Calculated properties

Formula, System, Theory, Mean Bader net atomic charge on silicon [e], Mean Bader net atomic charge on hafnium [e], Mean Bader net atomic charge on oxygen [e]
Pbca HfO2 doped with 3.12% Si on the cation sublattice plus 1.56% uncompensated vacancies on the O sublattice, "fully relaxed, single Hf31SiO63 SQS", r2SCAN+rVV10, 1.85, 2.73, -1.37